Task: estimate the PBEsol result for a (100) slab of CaAlSiN$_{3}$ (CASN) [P2$_{1}$] (t$_{film}$ = 14.7 Å).
Answer: valence band maximum below the vacuum level 3.76 eV

Task: estimate the r²SCAN+SOC result for the (110) surface of FePt2Au [P4/mmm] (3.9 Å film) (remark: doubtful: it includes the strain energy of another functional's geometry).
Answer: surface energy σ 1.83 J m⁻²